Computed values

## O at the Σ19 (116)[1-10] symmetric tilt grain boundary in bcc W, interstitial, 1.62 solute atoms per nm²
r2SCAN + Landauer transport results
remark: this method missed its lab check on pure metals' clean boundaries; the functionals differ widely on the added resistance; may not be converged
specific resistance added to the clean boundary's: -0.030 fΩ m²
specific resistance: 1.27 fΩ m²
mean electron reflection probability: 52.8 %
Landauer conductance per area: 0.4145 ×10¹⁵ S/m²